Nb2RuS6 (space group Cm) by r²SCAN -> magnetic moment per atom 0.0 Bohr magnetons per atom
CuO2Yb (space group R-3m, No. 166) by r2SCAN+U (remark: the magnetic order is undecided) -> magnetic moment per atom 0.2 Bohr magnetons per atom
B2CNi2Pr (space group I4/mmm, No. 139) by r²SCAN (remark: 4f moments left out) -> magnetic moment per atom 0.0 Bohr magnetons per atom